DFT results

Task: estimate the Boltzmann equation in r²SCAN+U result for CuNiV4O12 in P-1 (temperature: 600) (remark: without scattering by spins).
Answer: mean lattice thermal conductivity at 600 K by the Boltzmann equation in r2SCAN+U 2.58 W/(m K), lattice thermal conductivity in its worst direction at 600 K by the Boltzmann equation in r2SCAN+U 1.57 W/(m K) and ratio of the best direction's lattice thermal conductivity to the worst's at 600 K by the Boltzmann equation in r2SCAN+U 2.26